r²SCAN+rVV10 predicts that one H2O molecule in FSG (SiOF) with 7 at.% F (modeled as Si₃₆F₈O₆₈) (at rest in the deepest energy well of a single cell, centered 2.54 Å from the closest atom of the undisturbed matrix, with a closest contact of 2.00 Å between H and F) (remark: the glass is a bond-switching model) has a net charge of the molecule from Bader analysis of 0.01 e, a bond length (maximum over the molecule's bonds) of 0.968 Å, a largest shift in position of a host atom of 0.24 Å and a strain energy of the glass network of 0.10 eV.

r²SCAN+rVV10 predicts that one HF molecule in porous organosilicate glass (SiCOH) with two methyl groups to three Si (modelled as Si27C18O45H54) (at one cell's lowest site, centred 2.67 Å from the nearest atom of the undisturbed glass, closest contact H to O 1.63 Å, at rest) (remark: the glass is a bond-switching model) has a net charge of the molecule from Bader analysis of -0.05 e, a guest molecule bond length of 0.959 Å, a largest shift in position of a host atom of 0.30 Å and a strain energy of the glass network of 0.06 eV.

r²SCAN+rVV10 gives one NO molecule in organosilicate glass (SiCOH) with CH2 as a quarter of its bridges (modelled as Si32C16O48H32) (at one cell's lowest site, centred 3.08 Å from the nearest atom of the undisturbed glass, closest contact N to O 2.88 Å, at rest) (remark: the glass is a bond-switching model; the search can miss sites where the gas takes an electron or reacts) a net charge of the molecule from Bader analysis of -0.01 e, a guest-to-free-molecule spin moment ratio of 0.99, a guest molecule bond length of 1.167 Å, a largest shift in position of a host atom of 0.03 Å and a strain energy of the glass network of 0.00 eV.

r²SCAN+rVV10 gives one CH4 molecule in amorphous Si4O5N2 (at one cell's lowest site, centred 2.84 Å from the nearest atom of the undisturbed glass, closest contact H to O 2.54 Å, at rest) (remark: a learned potential made the glass) a net charge of the molecule from Bader analysis of 0.00 e, a bond length (maximum over the molecule's bonds) of 1.090 Å, a largest shift in position of a host atom of 0.12 Å and a strain energy of the glass network of 0.05 eV.

r²SCAN+rVV10 gives one N2 molecule in SiOCN glass (H atomic fraction 11%, model stoichiometry Si₄₀O₄₀N₁₈C₁₀H₁₄) (at rest in the deepest energy well of a single cell, centered 3.18 Å from the closest atom of the undisturbed matrix, with a closest contact of 2.84 Å between N and H) (remark: the glass is a bond-switching model; for the intact gas, which may also react with the glass) a net charge of the molecule from Bader analysis of 0.00 e, a guest molecule bond length of 1.112 Å, a largest shift in position of a host atom of 0.03 Å and a strain energy of the glass network of 0.00 eV.

r²SCAN+rVV10 gives one HCl molecule in amorphous silicon oxycarbide with 9% C and no H (modelled as Si42C10O64) (at one cell's bottleneck, in a ring of 7 Si and 7 O atoms, centred 2.33 Å from the nearest atom of the undisturbed glass, closest contact H to O 2.19 Å, at the transition state) (remark: the glass is a bond-switching model; for the intact gas, which may also react with the glass) a net charge of the molecule from Bader analysis of 0.02 e, a guest molecule bond length of 1.279 Å, a largest shift in position of a host atom of 0.36 Å and a strain energy of the glass network of 0.53 eV.

r²SCAN+rVV10 predicts that one CO molecule in hydrogenated amorphous silicon carbon nitride (SiCN:H) with 39 at.% H (model composition Si₃₆N₂₂C₂₈H₅₄) (at rest in the deepest energy well of a single cell, centered 2.96 Å from the closest atom of the undisturbed matrix, with a closest contact of 2.66 Å between C and H) (remark: the glass is a bond-switching model; for the intact gas, which may also react with the glass) has a net charge of the molecule from Bader analysis of -0.02 e, a guest molecule bond length of 1.138 Å, a largest shift in position of a host atom of 0.25 Å and a strain energy of the glass network of 0.01 eV.

r²SCAN+rVV10 predicts that one CO2 molecule in densified amorphous SiO2 (at one cell's bottleneck, in a ring of 8 Si and 8 O atoms, centred 2.11 Å from the nearest atom of the undisturbed glass, closest contact C to O 2.43 Å, at the transition state) (remark: the glass is a bond-switching model; a lower path may be missing) has a net charge of the molecule from Bader analysis of -0.06 e, a bond length (maximum over the molecule's bonds) of 1.168 Å, a largest shift in position of a host atom of 0.79 Å and a strain energy of the glass network of 1.33 eV.

r²SCAN+rVV10 gives one H2O molecule in hydrogenated amorphous silicon nitride (SiN:H) with 20% H (modelled as Si44N62H26) (at one cell's bottleneck, in a ring of 9 Si and 9 N atoms, centred 1.7 Å from the nearest atom of the undisturbed glass, closest contact H to H 1.36 Å, at the transition state) (remark: the glass is a bond-switching model; for the intact gas, which may also react with the glass) a net charge of the molecule from Bader analysis of -0.06 e, a bond length (maximum over the molecule's bonds) of 0.992 Å, a largest shift in position of a host atom of 1.01 Å and a strain energy of the glass network of 0.56 eV.

r²SCAN+rVV10 gives one H2O molecule in amorphous AlN (at one cell's lowest site, centred 2.11 Å from the nearest atom of the undisturbed glass, closest contact H to N 1.39 Å, at rest) (remark: a learned potential made the glass; for the intact gas, which may also react with the glass) a net charge of the molecule from Bader analysis of -0.29 e, a bond length (maximum over the molecule's bonds) of 1.070 Å, a largest shift in position of a host atom of 0.18 Å and a strain energy of the glass network of 0.91 eV.

r²SCAN+rVV10 gives one CO molecule in Si₃₂P₄O₇₄ model of phosphosilicate glass with one phosphorus atom per eight silicon atoms (bottleneck in one glass cell, saddle-point geometry, ring composition 9 Si + 1 P + 10 O, center-to-nearest-atom distance 2.13 Å in the unperturbed host, shortest contact r(C···O) = 2.47 Å) (remark: the glass is a bond-switching model) a net charge of the molecule from Bader analysis of -0.04 e, a guest molecule bond length of 1.141 Å, a largest shift in position of a host atom of 0.50 Å and a strain energy of the glass network of 0.33 eV.

r²SCAN+rVV10 gives one HF molecule in SiO₂ (amorphous, Si:OH = 6:1, model formula Si₃₆O₇₅H₆) (at rest in the deepest energy well of a single cell, centered 2.55 Å from the closest atom of the undisturbed matrix, with a closest contact of 1.59 Å between H and O) (remark: the glass is a bond-switching model) a net charge of the molecule from Bader analysis of -0.05 e, a guest molecule bond length of 0.965 Å, a largest shift in position of a host atom of 0.25 Å and a strain energy of the glass network of 0.12 eV.

r²SCAN+rVV10 gives one N2 molecule in amorphous carbon hydrogenated to 36 at.% H (model composition C₉₆H₅₄) (at rest in the deepest energy well of a single cell, centered 2.86 Å from the closest atom of the undisturbed matrix, with a closest contact of 2.62 Å between N and H) (remark: the glass is a bond-switching model; for the intact gas, which may also react with the glass) a net charge of the molecule from Bader analysis of -0.02 e, a guest molecule bond length of 1.113 Å, a largest shift in position of a host atom of 0.01 Å and a strain energy of the glass network of 0.00 eV.

r²SCAN+rVV10 gives one H2O molecule in amorphous hydrogenated silicon carbide (a-SiC:H) containing 42 at.% hydrogen (Si₄₀C₄₄H₆₀ model) (at one cell's bottleneck, in a ring of 9 Si and 9 C atoms, centred 1.53 Å from the nearest atom of the undisturbed glass, closest contact H to H 1.79 Å, at the transition state) (remark: the glass is a bond-switching model) a net charge of the molecule from Bader analysis of -0.04 e, a bond length (maximum over the molecule's bonds) of 0.976 Å, a largest shift in position of a host atom of 0.80 Å and a strain energy of the glass network of 0.71 eV.

r²SCAN+rVV10 predicts that one HF molecule in H₁₂Si₁₀₈ model of a-Si:H with 10% H (at rest in the deepest energy well of a single cell, centered 2.89 Å from the closest atom of the undisturbed matrix, with a closest contact of 2.28 Å between H and Si) (remark: a learned potential made the glass; for the intact gas, which may also react with the glass) has a net charge of the molecule from Bader analysis of -0.14 e, a guest molecule bond length of 0.962 Å, a largest shift in position of a host atom of 0.10 Å and a strain energy of the glass network of 0.03 eV.

r²SCAN+rVV10 predicts that one NO molecule in borophosphosilicate glass (Si₂₈B₆P₄O₇₅, B:P:Si = 3:2:14) (at one cell's bottleneck, in a ring of 7 Si, 1 B, 3 P and 11 O atoms, centred 2.27 Å from the nearest atom of the undisturbed glass, closest contact O to O 2.57 Å, at the transition state) (remark: the glass is a bond-switching model; the search can miss sites where the gas takes an electron or reacts) has a net charge of the molecule from Bader analysis of -0.03 e, a guest-to-free-molecule spin moment ratio of 0.97, a guest molecule bond length of 1.166 Å, a largest shift in position of a host atom of 0.47 Å and a strain energy of the glass network of 0.20 eV.

r²SCAN+rVV10 gives one N2 molecule in organosilicate glass (SiCOH) with one methyl group to three Si (modelled as Si30C10O55H30) (at one cell's bottleneck, centred 2.17 Å from the nearest atom of the undisturbed glass, closest contact N to H 2.44 Å, at the transition state) (remark: the glass is a bond-switching model; what the saddle joins is unconfirmed; the barrier is only a lower bound for its path) a net charge of the molecule from Bader analysis of -0.03 e, a guest molecule bond length of 1.113 Å, a largest shift in position of a host atom of 2.10 Å and a strain energy of the glass network of 0.29 eV.

r²SCAN+rVV10 gives one H2 molecule in amorphous ZrO2 (at one cell's lowest site, centred 2.21 Å from the nearest atom of the undisturbed glass, closest contact H to O 2.28 Å, at rest) (remark: a learned potential made the glass; bonds of the glass change; for the intact gas, which may also react with the glass) a net charge of the molecule from Bader analysis of -0.01 e, a guest molecule bond length of 0.748 Å, a largest shift in position of a host atom of 0.34 Å and a strain energy of the glass network of 0.08 eV.

r²SCAN+rVV10 predicts that one H2O molecule in non-crystalline Si₂N₂O (bottleneck in one glass cell, saddle-point geometry, ring composition 6 Si + 3 N + 3 O, center-to-nearest-atom distance 1.4 Å in the unperturbed host, shortest contact r(H···O) = 1.47 Å) (remark: a learned potential made the glass; for the intact gas, which may also react with the glass) has a net charge of the molecule from Bader analysis of -0.08 e, a bond length (maximum over the molecule's bonds) of 1.005 Å, a largest shift in position of a host atom of 0.80 Å and a strain energy of the glass network of 2.69 eV.

r²SCAN+rVV10 predicts that one H2 molecule in non-crystalline sp² BN (transition-state structure in the ring of 7 B and 7 N forming one cell's limiting constriction, whose centre lies 1.66 Å from the nearest atom of the undistorted network, shortest contact 1.98 Å from guest H to host N) (remark: the glass is a bond-switching model; bonds of the glass change; for the intact gas, which may also react with the glass) has a net charge of the molecule from Bader analysis of -0.03 e, a guest molecule bond length of 0.741 Å, a largest shift in position of a host atom of 0.67 Å and a strain energy of the glass network of 0.66 eV.